First-principles data

formula	system	method	remark	log10 of the rate coefficient for barrier crossing in s⁻¹ at 25 °C	log10 of the rate coefficient for barrier crossing in s⁻¹ at 250 °C	log10 of the rate coefficient for barrier crossing in s⁻¹ at 600 °C
Si(111) with one F bonded to every outermost Si atom	etch step (*Si)SiF3 → *SiF + SiF2(g) (SiF2 leaving; once the site has reacted with 2 F2), periodic surface cell, 1.15 nm² in area	transition-state theory on RPBE//r²SCAN+rVV10	r2SCAN+rVV10 missed its lab check on barriers; an adsorbed atom starts beneath the surface; the products lie above the transition state; the saddle may be that of another motion	-12.4	-1.2	4.7